{"compound": "intermediate in the gas-phase ligand-exchange reaction NbHF4 + BH3 → NbH2F3 + BH2F", "system": "on the singlet surface, new bonds made with the old ones still present", "method": "ωB97X-D3(BJ)", "B-F distance (bond that the reaction forms) [Å]": 1.49, "B-F Mayer bond order (bond that the reaction forms)": 0.70}